Simulation summary

amorphous InGaZnO4 of low density (5.53 g/cm³), Ga atom (bonded to 4 O; 3.60 Å from the defect) at interstitial H (charge +1; as a hydroxyl; nearest metals Zn at 2.5 Å, Zn at 2.5 Å, In at 2.8 Å, Zn at 3.4 Å and In at 3.5 Å) / LAK on r2SCAN geometries (remark: such values missed their lab check; a learned potential made the glass) / nuclear quadrupole coupling constant C_Q of ⁷¹Ga -22.2 MHz